Calculated properties

With r2SCAN+rVV10, we obtain for a surface W atom (bonded to 10 W, and to Cl of the adsorbate; level with the adsorbate-free surface's top heavy atom; one of 7 alike) beside reacted WCl5 (split into Cl3W (on W) and 2 × Cl (on W)) on clean W(110) surface (coverage 0.88 per nm²) (remark: other products may be lower) a smallest bond length d(W–W) of 2.69 angstrom, an upper end of the W–W bond-length range of 3.17 angstrom and a substrate–adsorbate bond distance d(W–Cl) of 2.59 angstrom.